* α-quartz SiO2 (space group P3221), N on O's site next to interstitial Na, charge -1, spin 1/2, about C1 symmetry, nucleus: Na with 3 O at 2.25 to 2.27 Å and 1 N at 2.28 Å, part of the defect, 2.8 Å from the atom with the most spin: PBEsol on HSE06 geometries (remark: this charge is never the stable one) ²³Na quadrupolar coupling constant C_Q -4.39 MHz, Voronoi spin population of the atom 0.120 electrons
* magnesium oxide (MgO), (Na_Mg–Na_Mg) defect complex, charge 0, spin 1, about D2h symmetry, nucleus: Na with 6 O at 2.20 to 2.30 Å, part of the defect, 2.3 Å from the atom with the most spin, mean of 2 alike: DD-PBE0 on HSE06 geometries (remark: HSE06, which gave the structure, may spread the hole too far) ²³Na quadrupolar coupling constant C_Q -4.21 MHz, Voronoi spin population of the atom 0.011 electrons